Crystal  Symmetry  Theory  Result
orthorhombic MoRbSbO6(1 1 2) surface  #46  r²SCAN  γ_surf 0.85 J/m²
orthorhombic Al2Ga9Y3  #71  r²SCAN  formation energy -0.47 eV atom⁻¹
triclinic FeMn7Cu8O16  #2  r2SCAN+U  bulk modulus B0 134 GPa
monoclinic Bi2WO6 (bismuth tungstate)  #12  HSE  calculated lowest direct bandgap 3.33 eV
monoclinic Bi3SbS6  #11  r²SCAN  average volume per atom 25.9 Å³ per atom
CrGeS3  R-3  r2SCAN+rVV10  ρ 3.79 g cm⁻³; formation energy with respect to competing phases 30 meV/atom; E_coh per atom 4.09 eV atom⁻¹
cubic SnFe64Si63  #221  r²SCAN  magnetization M 0.00 μ_B/atom
hexagonal GaAgHf  #187  r²SCAN  magnetization M 0.00 μ_B/atom
haydeeite (Cu3MgO6H6Cl2)  -  r2SCAN+U+rVV10  ρ 3.39 g cm⁻³; formation energy with respect to competing phases -21 meV/atom
cubic Ga4GeS4(1 1 1) surface  #205  r²SCAN  γ_surf 0.64 J/m²
orthorhombic Cd2PdDy(1 1 3) surface  #63  r²SCAN  vacuum work function 4.03 eV
cubic CaLi2  #227  r²SCAN  magnetization M 0.00 μ_B/atom